DFT results

* LaIrNi (space group No. 74): DFT-HSE06 (remark: without LO-TO splitting) highest-frequency Γ mode without LO–TO splitting 227 cm^-1
* MgPtP (space group No. 187), on the lattice of MgNiP: TM near-Fermi-level density of states (DOS, window half-width ≈ 0.2 eV) 0.286 states/eV per atom, mean magnitude of the group velocity on the Fermi surface 9.819 10⁵ m/s
* ScTiZr₆Cu₄ (space group No. 107): DFT-PBEsol (remark: without LO-TO splitting) highest-frequency Γ mode without LO–TO splitting 250 cm^-1
* Nb₂GaP (space group No. 166): DFT-HSE06 ΔEf -0.53 eV per atom
* SrCaAu₂ (space group No. 225): DFT-r2SCAN near-Fermi-level density of states (DOS, window half-width ≈ 0.2 eV) 0.673 states/eV per atom, mean magnitude of the group velocity on the Fermi surface 6.716 10⁵ m/s, unscreened plasma energy averaged over polarisation directions 6.086 eV, direction-averaged ρλ 10.56 10⁻¹⁶ Ω m²
* Cs₂Zn₂SnTe₄ (space group No. 12): DFT (LDA) atomic volume 33.7 Å3/atom
* Sr₆Te₄SSe (space group No. 12): DFT-HSE06 atomic volume 34.7 Å3/atom
* RbLiZrF₆ (space group No. 149), on the lattice of CsLiZrF6: DFT-PBEsol static k value 7.8